- O1 Tl2 (space group R-3m, no. 166): HSE theoretical E_g^dir 0.92 eV